Simulation summary

transition-state theory on ωB97M-V//r2SCAN+rVV10 run on SiOCH, modeled as methylated amorphous SiO2 with 2.8 Si-CH3 and 1.4 OH per nm², reaction O-H* + Ru(EtCp)(NC4H4) → O-Ru(EtCp)* + pyrrole (Ru(EtCp)(NC4H4) = (ethylcyclopentadienyl)(pyrrolyl)ruthenium) at a full inhibitor layer of (dimethylamino)trimethylsilane (bound by SiMe3(NMe2) + H* → SiC3H9* + C2H7N; 0.7 per nm²), 1.45 nm² cell, gas at 10 Pa (remark: not checked against measurements; from a constrained structure, not a true saddle; one patch of a glass that a learned potential made; the slab may have a lower form; the true top may be higher; with estimated vibrations) finished: activation energy of the reaction from the adsorbed state, from the local Arrhenius slope at 250 °C = 1.11 eV, lg(k/s⁻¹) for the reaction starting from the adsorbed state, 250 °C = 1.1, log10 of the reactive sticking probability at 250 °C = -15.3